We ran r2SCAN on an In atom (bonded to 6 O; 3.42 Å from the defect) at an O vacancy holding two H (charge 0; as two H on metals; the missing O was bonded to 2 In and 1 Zn; nearest metals In at 2.0 Å, In at 2.4 Å, Zn at 3.2 Å, Ga at 3.3 Å and Ga at 3.6 Å) in InGaZnO4 in the amorphous phase (remark: such values missed their lab check, which had only other elements; a learned potential made the glass; the sign means little, as η is near 1) and found that its quadrupole coupling C_Q of ¹¹⁵In is -250 MHz and its field-gradient asymmetry η is 0.98.